Calculated properties

| formula | space group | method | result |
|---|---|---|---|
| Ba2ZnP2 | Ibam | HSE06 | computed band-gap energy 1.26 eV |
| hexagonal Y₃Mn₃ZnGa₂ | P6̄2m | r²SCAN | ρ_calc 5.71 g/cm3; cohesive energy 3.69 eV per atom; electronic density of states at the Fermi level N(EF) 0.328 per eV per atom |
| NaNiBe12 | Fm-3c | r2SCAN+rVV10 | ΔHf 0.06 eV per atom |
| rhombohedral RbK₂Ag₃Sb₂ | R3̄m | HSE06 | computed band-gap energy 1.78 eV |
| rhombohedral Ba₃Sb₂ | R3̄c | r2SCAN+rVV10 | computed band-gap energy 1.25 eV |
| Cs2SiF6 | Fm-3m | r2SCAN0 | magnetic moment 0.00 μ_B/atom |
| hexagonal Sc₃Ti₂Sb₃ | P6₃/mcm | PBEsol | ΔHf -0.84 eV per atom |
| trigonal LiCo(CO₃)₂ | P3̄1c | r²SCAN | ΔHf -1.55 eV per atom |